{"compound": "trigonal PtZn2", "space_group": "P-3m1", "method": "PET-OMat-S (machine-learned potential)", "lowest optical phonon at the zone centre (negative if imaginary) [cm⁻¹]": 76.49}
{"compound": "MgHf2Zn", "space_group": "P4mm", "method": "HSE", "density of states within about 0.2 eV of the Fermi level [states/eV per atom]": 0.426, "mean Fermi velocity [10⁵ m/s]": 5.759}
{"compound": "NaCuZnSnSe4", "space_group": "I-4", "method": "r²SCAN", "density [g/cm³]": 4.746, "mean distance to the nearest neighbour [Å]": 2.507, "lattice constant a [Å]": 5.938, "lattice constant c [Å]": 11.64, "mean distance from the Zn site to its 4 nearest neighbours [Å]": 2.460}
{"compound": "Cu4Ni2Sn3Sb3", "space_group": "R32", "system": "+3% biaxial strain in the (11-20) plane", "method": "HISS", "calculated band gap [eV]": 0.00}
{"compound": "monoclinic Nb3Al5As", "space_group": "C2", "method": "DFT-LDA", "formation energy [eV per atom]": -0.34}
{"compound": "Na2InAlSe4", "space_group": "I-4", "method": "r²SCAN", "volume [Å³ per atom]": 28.2}
{"compound": "Ti6Al3C2N", "space_group": "Cm", "method": "GGA-PBEsol", "density of states within about 0.4 eV of the Fermi level [states/eV per atom]": 0.443}
{"compound": "NbRhNi", "space_group": "P63/mmc", "method": "PET-OMat-S (machine-learned potential)", "bulk modulus [GPa]": 219}
{"compound": "Zr5AlC2", "space_group": "P-6m2", "method": "r²SCAN", "resistivity from phonons at 300 K (in the basal plane) [μΩ cm]": 40.32, "resistivity from phonons at 300 K (along c) [μΩ cm]": 251.2, "electron-phonon coupling constant λ": 0.850, "electrons' mean free path at 300 K [nm]": 5.260}
{"compound": "Cd3Hg3S2Se4", "space_group": "P3m1", "method": "MS-B86bl", "formation energy [eV per atom]": -0.35}
{"compound": "cubic Ni4SnSiO8", "space_group": "F-43m", "system": "pressurized to 8 GPa", "method": "PBEsol+SOC", "magnetic moment [μB per atom]": 0.57}
{"compound": "monoclinic Ta3Nb3As3Sb2P", "space_group": "C2", "system": "pressurized to 2 GPa", "method": "r²SCAN", "volume [Å³ per atom]": 18.2}
{"compound": "triclinic Hf2SnS5Te", "space_group": "P1", "method": "rVV10", "formation energy [eV per atom]": -1.12}
{"compound": "CsZn4P2As", "space_group": "P4/mmm", "method": "PET-MAD-S 1.6 (machine-learned potential)", "lowest optical phonon at the zone centre (negative if imaginary) [cm⁻¹]": 51.88}
{"compound": "CuYTe2", "space_group": "R3m", "method": "DFT-LDA", "volume [Å³ per atom]": 29.8}
{"compound": "La2InNiB2N2", "space_group": "P-4m2", "method": "DFT-LDA", "density of states within about 0.2 eV of the Fermi level [states/eV per atom]": 0.330}
{"compound": "Rh3AuZn2", "space_group": "P4/mmm", "method": "SOGGA", "density of states within about 0.4 eV of the Fermi level [states/eV per atom]": 1.089}
{"compound": "tetragonal Rb2AsOF5", "space_group": "I4mm", "system": "under biaxial strain of +1% in the (110) plane", "method": "GGA-PBEsol", "remark": "without LO-TO splitting", "highest zone-center phonon [cm⁻¹]": 844}
{"compound": "tetragonal Ti2N2O", "space_group": "I4/mmm", "system": "in the Hf2N2O lattice", "method": "MS2", "calculated band gap [eV]": 1.10}
{"compound": "trigonal SrZnAsH", "space_group": "P3m1", "method": "QSGW", "calculated smallest direct gap [eV]": 2.683}
{"compound": "monoclinic Zn2F3I", "space_group": "Cm", "method": "DFT-LDA", "remark": "doubtful", "hole mass (harmonic mean over directions) [m_e]": 1.333}
{"compound": "monoclinic Co2SbAsS2", "space_group": "P2_1", "system": "+3% strain along the [001] axis, no transverse cell relaxation", "method": "r²SCAN", "energy relative to the unstrained cell [meV/atom]": 12.21, "uniaxial stress, positive in tension [GPa]": 8.080}
{"compound": "rhombohedral Cd2YSbO6", "space_group": "R3", "method": "r²SCAN", "formation energy [eV per atom]": -2.09}
{"compound": "hexagonal ZnWN2", "space_group": "P6_3/mmc", "system": "under biaxial strain of -2.25% in the (10-10) plane", "method": "r²SCAN", "lattice constant c [Å]": 10.55, "density [g/cm³]": 12.01, "mean distance to the nearest neighbour [Å]": 2.109, "shortest distance from N to its first shell of neighbours [Å]": 2.101, "longest distance from N to its first shell of neighbours [Å]": 2.178, "strain normal to the (10-10) plane [%]": 1.410}